Calculated properties

gas-phase reaction Zr(NMe2)3(OEt) → Zr(NMe2)3(OH) + C2H4 / ωB97M-V//PBE0-D3(BJ) (remark: not checked against measurements) / enthalpy of reaction at 298 K: 62.1 kJ mol⁻¹ / G(products) − G(reactants) at 298 K and 1 bar: 12 kJ mol⁻¹ / G(products) − G(reactants) at 500 K and 1 bar: -25 kJ mol⁻¹ / G(products) − G(reactants) at 700 K and 1 bar: -63 kJ mol⁻¹
the gas-phase reaction Ru(dmpd)2 → Ru(CH3C(CH2)CHC(CH2)CH2)(dmpd) + H, dmpd: 2,4-dimethylpentadienyl / RPBE//PBE0-D3(BJ) (remark: not checked against measurements) / enthalpy of reaction at 298 K: 354.3 kJ mol⁻¹
gas-phase reaction SnMe(NMe2)3 → SnHMe(NMe2)2 + MeN=CH2 / PBE0-D3(BJ) (remark: not checked against measurements) / enthalpy of reaction at 298 K: 107.5 kJ mol⁻¹ / reaction entropy at 298 K and 1 bar: 178 J/(mol K)
gas-phase reaction Zn(C2H5)F → Zn(C2H5) + F / r²SCAN-D4//PBE0-D3(BJ) (remark: not checked against measurements) / enthalpy of reaction at 298 K: 529.0 kJ mol⁻¹
gas-phase reaction BH2Br → BHBr + H / rev-vdW-DF2//PBE0-D3(BJ) (remark: not checked against measurements) / enthalpy of reaction at 298 K: 427.7 kJ mol⁻¹
the gas-phase oxidative addition Rh(C2H4)(acac) + HCl → RhH(C2H4)(acac)Cl, acac: acetylacetonate / ωB97M-V//ωB97X-D3(BJ) (remark: this method missed its lab check on transition metals' reaction enthalpies; a species has a lower, rearranged form) / ΔH$_{rxn}$ at 298 K: -114.5 kJ mol⁻¹ / ΔG$_r$ at 1 bar and 100 °C: -59.6 kJ mol⁻¹ / ΔG$_r$ at 1 bar and 200 °C: -44.7 kJ mol⁻¹ / ΔG$_r$ at 1 bar and 300 °C: -30.0 kJ mol⁻¹ / ΔG$_r$ at 1 bar and 400 °C: -15.3 kJ mol⁻¹
gas-phase reaction Ti(N(CH3)2)2Cl2 → Ti(CH3NCH2)Cl2 + HN(CH3)2 / CCSD(T)//PBE0-D3(BJ) (remark: not checked against measurements) / enthalpy of reaction at 298 K: 222.7 kJ mol⁻¹
gas-phase reaction Ti(NEtMe)4 + H2O → Ti(NEtMe)3(OH) + HNEtMe / r²SCAN-D4//PBE0-D3(BJ) (remark: not checked against measurements) / enthalpy of reaction at 298 K: -55.9 kJ mol⁻¹
the gas-phase reaction CH2CCHC(CH2)OH → CH2CCHC(CH2)O + H / r²SCAN-D4//PBE0-D3(BJ) (remark: not checked against measurements) / enthalpy of reaction at 298 K: 330.8 kJ mol⁻¹
gas-phase addition MoO2(acac)2 + H2 → Mo(acac)2(OH)2, acac: acetylacetonate / ωB97M-V//ωB97X-D3(BJ) (ωB97X-V for some structures) (remark: not checked against measurements) / ΔH$_{rxn}$ at 298 K: -63.5 kJ mol⁻¹ / ΔG$_r$ at 1 bar and 100 °C: -26.2 kJ mol⁻¹ / ΔG$_r$ at 1 bar and 200 °C: -15.9 kJ mol⁻¹ / ΔG$_r$ at 1 bar and 300 °C: -5.6 kJ mol⁻¹ / ΔG$_r$ at 1 bar and 400 °C: 4.6 kJ mol⁻¹
gas-phase ligand exchange Ru(EtCp)2 + Al(CH3)3 → Ru(EtCp)(CH3) + Al(EtCp)(CH3)2 / PW6B95-D3(BJ)//ωB97X-D3(BJ) (remark: not checked against measurements) / ΔH$_{rxn}$ at 298 K: 292.9 kJ mol⁻¹
ligand redistribution WCl$_5$(g) + AlH$_3$(g) → WHCl$_4$(g) + AlH$_2$Cl(g) / PBE0-D3(BJ)//ωB97X-D3(BJ) (remark: not checked against measurements; strong spin-orbit coupling is left out) / ΔH$_{rxn}$ at 298 K: -77.6 kJ mol⁻¹
gas-phase reaction GaMe2Cl + H2O → GaMeCl(OH) + CH4 / ωB97M(2)//PBE0-D3(BJ) (remark: not checked against measurements) / enthalpy of reaction at 298 K: -73.0 kJ mol⁻¹
formation of RhH(OH)Cl(CO)$_2$ from RhCl(CO)$_2$ and H$_2$O by gas-phase oxidative addition / r²SCAN-D4//ωB97X-D3(BJ) (remark: the same calculation in ωB97M-V missed its lab check on transition metals' reaction enthalpies) / ΔH$_{rxn}$ at 298 K: 7.6 kJ mol⁻¹
gas-phase reaction Al(C2H5)2(MeCp) → Al(C2H5)2 + MeCp / optB88-vdW//PBE0-D3(BJ) (remark: not checked against measurements) / enthalpy of reaction at 298 K: 300.6 kJ mol⁻¹
gas-phase reaction cyclo[CH(CH2CH3)CH2CH2CH2CH2] → cyclo[CH2CH2CH2CH2CH] + C2H5 / optB88-vdW//PBE0-D3(BJ) / enthalpy of reaction at 298 K: 331.8 kJ mol⁻¹
the gas-phase reaction CoH(PF3)4 → Co(PF3)4 + H / optB88-vdW//PBE0-D3(BJ) (remark: not checked against measurements) / enthalpy of reaction at 298 K: 297.6 kJ mol⁻¹
gas-phase reaction Zr(NHEt)(NMe2)3 → Zr(NH2)(NMe2)3 + C2H4 / PBE0-D3(BJ) (remark: not checked against measurements) / enthalpy of reaction at 298 K: 82.0 kJ mol⁻¹ / reaction entropy at 298 K and 1 bar: 169 J/(mol K)
the gas-phase reaction Al(hfac)Cl2 → Al(CF3)Cl2 + CF3C(O)CHCO, hfac: hexafluoroacetylacetonate / ωB97M-V//PBE0-D3(BJ) (remark: not checked against measurements) / enthalpy of reaction at 298 K: 352.3 kJ mol⁻¹
gas-phase reaction Hf(OiPr)4 + H2O → Hf(OH)(OiPr)3 + iPrOH / PBE0-D3(BJ) (remark: not checked against measurements) / enthalpy of reaction at 298 K: 11.9 kJ mol⁻¹ / reaction entropy at 298 K and 1 bar: 44 J/(mol K)
gas-phase reaction ZnH(NiPr2) → ZnH(NHiPr) + propene / ωB97M-V//PBE0-D3(BJ) (remark: not checked against measurements) / enthalpy of reaction at 298 K: 73.1 kJ mol⁻¹ / G(products) − G(reactants) at 298 K and 1 bar: 16 kJ mol⁻¹ / G(products) − G(reactants) at 500 K and 1 bar: -24 kJ mol⁻¹ / G(products) − G(reactants) at 700 K and 1 bar: -64 kJ mol⁻¹
gas-phase oxidative addition WCp2 + H2O → WHCp2(OH) / PW6B95-D3(BJ)//ωB97X-D3(BJ) (remark: the same calculation in ωB97M-V missed its lab check on transition metals' reaction enthalpies; strong spin-orbit coupling is left out) / ΔH$_{rxn}$ at 298 K: -146.5 kJ mol⁻¹
gas-phase reaction Zn(C2H5)F → ZnHF + C2H4 / CCSD(T)//PBE0-D3(BJ) (remark: not checked against measurements) / enthalpy of reaction at 298 K: 111.4 kJ mol⁻¹
gas-phase reaction NbI4 → NbI3 + I / CCSD(T)//PBE0-D3(BJ) (remark: not checked against measurements) / enthalpy of reaction at 298 K: 273.2 kJ mol⁻¹